Calculations on Ga3CdLi2Sc6 (Immm) with r2SCAN meta-GGA yield an electronic density of states near the Fermi level (within about 0.4 eV) of 0.699 states/eV per atom, a highest zone-center phonon frequency of the computed cell of 370.6 cm^-1 and a mixing energy relative to Sc2CdGa and Sc2LiGa in the Fm-3m structure of -7.933 meV per atom.